First-principles data

RPBE run on silica in P3_121, low-quartz structure finished: lattice parameter a = 5.098 Å, c-axis length = 5.579 Å
TASK on r2SCAN geometries run on SiGe (space group F-43m) doped with 8.7×10²⁰ cm⁻³ Sb occupying 3.7% of the Ge sublattice, chemically ordered alloy, periodic neutral impurities, r2SCAN lattice of the undoped host, spin-orbit coupling neglected (remark: not checked against measurements) finished: ΔE_VBM (doped minus undoped, host cores aligned) = -0.053 eV, fraction of spectral weight preserved at the valence band edge = 100 %, Sb character of the VBM = 2.9 %, conduction-band shift ΔE_c relative to the undoped crystal, aligned at the host cores = -0.089 eV, CBM spectral weight = 98 %, Sb character at the bottom of the conduction band = 4.8 %
DD-PBE0 on HSE06 geometries run on HZO in Pc, gallium on the hafnium site (Ga_Hf), polar orthorhombic phase, Hf and Zr in alternate (001) planes, charge 0, spin 1/2, about C1 symmetry, nucleus: Zr with 7 O at 2.01 to 2.36 Å, 2.36 Å from the atom with the most spin (remark: a lower, rearranged state exists) finished: e²qQ/h (⁹¹Zr) = -46.7 MHz, ∫(ρ↑ − ρ↓) dV over the atom's Voronoi cell = -0.007 electrons
HSE06 on r2SCAN+rVV10 geometries run on α-PbO2-type TiO2 with 4 Hf for Ti in 8 formula units, one quasi-random cell, stress-free, space group P1 (remark: not checked against measurements; the α-PbO2-type cell's phonons weren't tested) finished: theoretical VBM–CBM gap = 4.68 eV